DFT results

Formula & Symmetry & Functional & Remark & E_f [eV per atom] \\
\hline
monoclinic MoPt3S8 & C2/m, #12 & rev-vdW-DF2 & - & -0.5 \\
orthorhombic Mo2Co5Ir & Amm2, #38 & MS-PBEl & doubtful: it includes the strain energy of another functional's geometry & -0.1 \\